DFT results

clean Ru(0001), reaction HfCp(NMe2)3 → C11H22HfN3* + H* (by C-H scission; HfCp(NMe2)3 = (cyclopentadienyl)tris(dimethylamido)hafnium) at a full inhibitor layer of trimethylamine (bound by NMe3 → C3H8N* + ½ H2; 3.2 per nm²), 1.57 nm² surface unit cell | r2SCAN+rVV10 (remark: an unconfirmed saddle; the inhibitors move aside, over an unknown barrier) | reacting C-H distance at the transition state 1.63 Å | reacting H-Ru distance at the transition state 1.71 Å | reacting C-Ru distance at the transition state 2.43 Å
bare W(110), reaction Hf(OtBu)4 → C16H35HfO4* + H* (by C-H scission; Hf(OtBu)4 = tetrakis(tert-butoxo)hafnium) at a full inhibitor layer of acetylacetone (enol) (bound by Hacac → C5H7O2* + ½ H2; 2.7 per nm²), less one molecule per cell,, 1.48 nm² cell | r2SCAN+rVV10 | reacting C-H distance at the transition state 1.50 Å | reacting H-W distance at the transition state 1.82 Å | reacting C-W distance at the transition state 2.41 Å